Interstitial Ir in monoclinic HfO2 (space group P21/c) (charge +2, spin 1/2, about Ci symmetry, nucleus: Ir with 4 O at 2.01 to 2.03 Å and 2 Hf at 2.58 Å, part of the defect and with the most spin) was studied in DFT-HSE06 (remark: transition-metal guests' couplings missed their lab check; much of the isotropic part may be the PAW potential's error; the PAW potential made test molecules' isotropic parts too large; the orbital term is left out, and may be large; the isotropic part lacks core polarization; in a test radical the isotropic part was over 25% off the all-electron value), where its ¹⁹³Ir isotropic hyperfine coupling constant A_iso equals 305 MHz.